{"compound": "Ge_2O≡Ge dangling bond near the Ge(001)/SiO₂ interface", "system": "0.6 Å into the Ge from interface 1, total charge 0, reaction: Ge• + HCl → Ge-Cl + H", "method": "HSE06", "remark": "one path at one site in one model; the released atom ends up bonded, not free; an end point may not be fully relaxed; may include a change elsewhere in the stack; the path dips below its start; not checked against measurements", "formation energy of the initial state from the neutral dangling bond and gas-phase HCl [eV]": 0.72}